Calculations on fluorite-type YH2 with r2SCAN+rVV10 yield a width of the clear window above the lowest plasmon of 0.38 eV, a width of the hyperbolic range of photon energy of 0.00 eV, a chroma C* of 16, a lightness L* of 53, a redness a* of -10 and a yellowness b* of -13.
With r2SCAN, we obtain for Y3AsS2 (Immm, no. 71) a width of the clear window above the lowest plasmon of 0.11 eV, a width of the hyperbolic range of photon energy of 0.00 eV, a chroma C* of 48, a lightness L* of 45, a redness a* of 48 and a yellowness b* of -1.
Calculations on Sc2TiN3 (P-3m1) with r2SCAN yield a width of the clear window above the lowest plasmon of 0.00 eV, a width of the hyperbolic range of photon energy of 0.25 eV, a chroma C* of 4, a lightness L* of 52, a redness a* of -2 and a yellowness b* of 3.
With r2SCAN, we obtain for Nb2SrBaO6 (P4/mmm, no. 123) a width of the clear window above the lowest plasmon of 0.55 eV, a width of the hyperbolic range of photon energy of 0.00 eV, a chroma C* of 82, a lightness L* of 58, a redness a* of 60 and a yellowness b* of 55.
Calculations on ZrCl3 (R-3c) with r2SCAN yield a width of the clear window above the lowest plasmon of 2.57 eV, a width of the hyperbolic range of photon energy of 2.04 eV, a chroma C* of 44, a lightness L* of 60, a redness a* of 3 and a yellowness b* of 44.
Calculations on Hg2AuNbF6 (P312) with r2SCAN yield a width of the clear window above the lowest plasmon of 0.00 eV, a width of the hyperbolic range of photon energy of 2.54 eV, a chroma C* of 19, a lightness L* of 82, a redness a* of -1 and a yellowness b* of 19.
Calculations on cubic perovskite NbBaO3 (Pm-3m, no. 221) with r2SCAN yield a width of the clear window above the lowest plasmon of 0.56 eV, a width of the hyperbolic range of photon energy of 0.00 eV, a chroma C* of 77, a lightness L* of 49, a redness a* of 69 and a yellowness b* of 34.
With r2SCAN, we obtain for RbMoO3 (Pm-3m) a width of the clear window above the lowest plasmon of 1.06 eV, a width of the hyperbolic range of photon energy of 0.00 eV, a chroma C* of 66, a lightness L* of 36, a redness a* of 65 and a yellowness b* of -9.
Calculations on NbO2 (I41/amd, no. 141) with r2SCAN yield a width of the clear window above the lowest plasmon of 1.27 eV, a width of the hyperbolic range of photon energy of 1.17 eV, a chroma C* of 43, a lightness L* of 81, a redness a* of -1 and a yellowness b* of 43.
Calculations on SrAu (Cmcm) with r2SCAN yield a width of the clear window above the lowest plasmon of 0.00 eV, a width of the hyperbolic range of photon energy of 0.00 eV, a chroma C* of 17, a lightness L* of 72, a redness a* of 10 and a yellowness b* of 13.
Calculations on tetragonal YC2 (I4/mmm) with r2SCAN+rVV10 yield a width of the clear window above the lowest plasmon of 0.65 eV, a width of the hyperbolic range of photon energy of 0.25 eV, a chroma C* of 11, a lightness L* of 97, a redness a* of -3 and a yellowness b* of 11.
Calculations on ZnPd2Li3Si2 (R3m, no. 160) with r2SCAN yield a width of the clear window above the lowest plasmon of 0.00 eV, a width of the hyperbolic range of photon energy of 0.00 eV, a chroma C* of 44, a lightness L* of 79, a redness a* of 22 and a yellowness b* of 38.
Calculations on HfBO (P-3m1, no. 164) with r2SCAN+rVV10 yield a width of the clear window above the lowest plasmon of 0.08 eV, a width of the hyperbolic range of photon energy of 0.70 eV, a chroma C* of 8, a lightness L* of 59, a redness a* of 1 and a yellowness b* of -7.
Calculations on InLiI (C2/m, no. 12) with r2SCAN+rVV10 yield a width of the clear window above the lowest plasmon of 1.38 eV, a width of the hyperbolic range of photon energy of 2.98 eV, a chroma C* of 3, a lightness L* of 84, a redness a* of 0.00 and a yellowness b* of 3.
With r2SCAN, we obtain for Li2ZnGa (F-43m) a width of the clear window above the lowest plasmon of 0.27 eV, a width of the hyperbolic range of photon energy of 0.00 eV, a chroma C* of 50, a lightness L* of 72, a redness a* of 48 and a yellowness b* of 16.
Calculations on Pd2Sb (I4/mmm) with r2SCAN yield a width of the clear window above the lowest plasmon of 0.00 eV, a width of the hyperbolic range of photon energy of 0.00 eV and a least plasma energy over polarisations of 5.28 eV.
Calculations on IrI3F2 (C2/m, no. 12) with r2SCAN yield a width of the clear window above the lowest plasmon of 1.61 eV, a width of the hyperbolic range of photon energy of 1.64 eV, a chroma C* of 3, a lightness L* of 73, a redness a* of -3 and a yellowness b* of 0.00.
Calculations on SrYS2 (R-3m) with r2SCAN yield a width of the clear window above the lowest plasmon of 1.79 eV, a width of the hyperbolic range of photon energy of 0.00 eV, a chroma C* of 59, a lightness L* of 49, a redness a* of 43 and a yellowness b* of 40.
With r2SCAN+rVV10, we obtain for Ti2O3F (Pnnm, no. 58) a width of the clear window above the lowest plasmon of 1.85 eV, a width of the hyperbolic range of photon energy of 1.09 eV, a chroma C* of 42, a lightness L* of 58, a redness a* of 23 and a yellowness b* of 35.
With r2SCAN+rVV10, we obtain for Bi2Zn2Na (I4/mmm, no. 139) a width of the clear window above the lowest plasmon of 0.00 eV, a width of the hyperbolic range of photon energy of 1.27 eV, a chroma C* of 19, a lightness L* of 61, a redness a* of 0.00 and a yellowness b* of -19.
Calculations on Ac2BaTe3S3 (Pmmn, no. 59) with r2SCAN+rVV10 yield a width of the clear window above the lowest plasmon of 0.34 eV, a width of the hyperbolic range of photon energy of 2.21 eV, a chroma C* of 56, a lightness L* of 79, a redness a* of -6 and a yellowness b* of 56.
With r2SCAN+rVV10, we obtain for TiHfCCl2 (P3m1, no. 156) a width of the clear window above the lowest plasmon of 0.00 eV, a width of the hyperbolic range of photon energy of 1.04 eV, a chroma C* of 17, a lightness L* of 58, a redness a* of 16 and a yellowness b* of 6.
Calculations on Ba2LiSb3 (I4mm, no. 107) with r2SCAN+rVV10 yield a width of the clear window above the lowest plasmon of 0.00 eV, a width of the hyperbolic range of photon energy of 1.71 eV, a chroma C* of 23, a lightness L* of 61, a redness a* of 23 and a yellowness b* of -1.
With r2SCAN, we obtain for K4HCl2 (R-3m, no. 166) a width of the clear window above the lowest plasmon of 3.35 eV, a width of the hyperbolic range of photon energy of 1.17 eV, a chroma C* of 26, a lightness L* of 45, a redness a* of -26 and a yellowness b* of -1.
With r2SCAN+rVV10, we obtain for Sc4NCl6 (Pbam, no. 55) a width of the clear window above the lowest plasmon of 0.00 eV, a width of the hyperbolic range of photon energy of 1.17 eV, a chroma C* of 36, a lightness L* of 64, a redness a* of -18 and a yellowness b* of 31.
Calculations on LuCI (C2/m) with r2SCAN+rVV10 yield a width of the clear window above the lowest plasmon of 0.68 eV, a width of the hyperbolic range of photon energy of 1.87 eV, a chroma C* of 21, a lightness L* of 55, a redness a* of 16 and a yellowness b* of 13.
With r2SCAN, we obtain for ScN6 (P63/m, no. 176) a width of the clear window above the lowest plasmon of 0.00 eV, a width of the hyperbolic range of photon energy of 0.00 eV, a chroma C* of 10, a lightness L* of 69, a redness a* of -10 and a yellowness b* of -3.
Calculations on NaB2P2 (P-3m1) with r2SCAN yield a width of the clear window above the lowest plasmon of 0.18 eV, a width of the hyperbolic range of photon energy of 0.24 eV, a chroma C* of 6, a lightness L* of 61, a redness a* of -4 and a yellowness b* of 5.
Calculations on ScNb3S5 (P3m1) with r2SCAN yield a width of the clear window above the lowest plasmon of 0.00 eV, a width of the hyperbolic range of photon energy of 0.00 eV, a chroma C* of 4, a lightness L* of 75, a redness a* of -1 and a yellowness b* of 4.
With r2SCAN, we obtain for Bi6SrTe (P4/mmm, no. 123) a width of the clear window above the lowest plasmon of 0.00 eV, a width of the hyperbolic range of photon energy of 0.00 eV, a chroma C* of 4, a lightness L* of 96, a redness a* of -2 and a yellowness b* of 4.
Calculations on Nb2SrKO6 (P4/mmm, no. 123) with r2SCAN yield a width of the clear window above the lowest plasmon of 2.39 eV, a width of the hyperbolic range of photon energy of 0.00 eV, a chroma C* of 24, a lightness L* of 19, a redness a* of 0.00 and a yellowness b* of -24.
Calculations on TaCaN2 (P63/mmc, no. 194) with r2SCAN yield a width of the clear window above the lowest plasmon of 0.17 eV, a width of the hyperbolic range of photon energy of 0.22 eV, a lightness L* of 57, a redness a* of -4, a yellowness b* of -11 and a least plasma energy over polarisations of 2.03 eV.